Calculated properties

| crystal | symmetry | functional | largest lasting moment of a d shell in the paramagnet [μB] | largest instantaneous moment of a d shell [μB] |
|---|---|---|---|---|
| Y3MnAl3Si2 | P-62m | PBEsol+DMFT | 2.347 | 2.806 |